Within DFT (LDA), ordered ScAl₀.₅In₀.₅ (Fm3̄m) is found to have a density of states within about 0.2 eV of the Fermi level of 0.484 states/eV per atom and a mean Fermi velocity of 2.774 10⁵ m/s.
D1a Ni₄Mo (+3% (001) biaxial strain, out-of-plane dimension fixed) was studied in DFT-r2SCAN, where its density of states within about 0.2 eV of the Fermi level equals 1.024 states/eV per atom, its energy relative to the unstrained cell equals 30.91 meV/atom and its mean in-plane stress, positive in tension equals 13.53 GPa.
the yttrium ruthenium rhodium arsenide YRuRhAs₂ (I4̄m2) was studied in vdW-DF2, where its density of states within about 0.2 eV of the Fermi level equals 0.644 states/eV per atom.
the yttrium hafnium arsenide YHfAs (P4/nmm) was studied in r2SCAN-L, where its density of states within about 0.2 eV of the Fermi level equals 0.747 states/eV per atom.
Within rVV10, the vanadium selenide V₃Se₂ (I4/mmm) (lattice fixed to that of Nb₃Se₂) is found to have a density of states within about 0.2 eV of the Fermi level of 1.076 states/eV per atom.
anti-ThCr2Si2-type BiLa₂O₂ (+2.25% shear deformation between [001] and [100]) was studied in DFT-HSE06, where its density of states within about 0.2 eV of the Fermi level equals 0.126 states/eV per atom, its energy relative to the unstrained cell equals 0.828 meV/atom and its shear stress equals 0.501 GPa.
the barium copper oxide Ba₂CuO₃ (Immm) ((001) in-plane biaxial strain of +1.5%) was studied in r2SCAN+SOC, where its density of states within about 0.2 eV of the Fermi level equals 0.115 states/eV per atom.
SnGe3 (P3m1) (-1% uniaxial strain along [11-20]) was studied in DFT-r2SCAN, where its density of states within about 0.2 eV of the Fermi level equals 0.048 states/eV per atom, its energy relative to the unstrained cell equals 0.960 meV/atom and its uniaxial stress, positive in tension equals -1.082 GPa.